Calculations on CaSc2Au4Zn (space group R-3m) with r2SCAN yield a D(EF) with spin-orbit interaction of 0.62 per eV per atom. Calculations on the W-Fe-Pt compound WFe2Pt9 (space group #123) with r2SCAN yield a D(EF) with spin-orbit interaction of 0.65 per eV per atom and a cohesion energy calculated with SO coupling of 5.52 eV/atom. With r2SCAN, we obtain for the Ca-Pt-Ga compound Ca3Pt5Ga6 (space group #59) a D(EF) with spin-orbit interaction of 0.44 per eV per atom. Calculations on the Zr-Rh-Au compound Zr6RhAu5 (space group #12) with r2SCAN yield a D(EF) with spin-orbit interaction of 0.57 per eV per atom. With r2SCAN, we obtain for the Pd-Sn compound PdSn4 (space group #125) a D(EF) with spin-orbit interaction of 0.43 per eV per atom. With r2SCAN, we obtain for BiRhS2 (space group R-3m) a D(EF) with spin-orbit interaction of 0.16 per eV per atom. With r2SCAN+rVV10, we obtain for AuNb2Se6 (space group C2/m) a D(EF) with spin-orbit interaction of 0.34 per eV per atom. With r2SCAN, we obtain for the Hf-Co-Cu-Al compound Hf2Co3CuAl2 (space group #156) a D(EF) with spin-orbit interaction of 0.53 per eV per atom and a cohesion energy calculated with SO coupling of 5.01 eV/atom.